crystal & space group & system & theory & remark & O's donor level below the conduction-band bottom, by HSE06 [eV] & defect's deepest level by HSE06, from the nearer band edge [eV] \\
\hline
LaScW$_{2}$N$_{6}$ & C2/c & O$_\text{N}$ & the study of a defect in HSE06 (with r2SCAN's lattice and size correction) & - & 0.52 & 0.52 \\
SrZrW$_{2}$N$_{6}$ & C2/c & O$_\text{N}$ & a hydrogen-like model (on r2SCAN's band mass) & a hydrogen-like estimate & 0.03 & 0.03 \\